At the HSE06 ΔSCF on r2SCAN+rVV10 geometries level, a surface Zr atom (bonded to 6 O and H; 1.8 Å below the adsorbate-free surface's top heavy atom) beside intact adsorbed SiH2(NHtBu)2 on ZrO2(-111) (monoclinic, hydroxylated, bridging OH at 4.5 nm⁻²) (coverage 0.75 per nm²) (remark: its lab check passed, but had no case like this; a bond of the surface opens; less sure for a transition metal in a compound) shows a core-level Zr 3d5/2 binding-energy shift (relative to the substrate's own line) of 0.05 eV.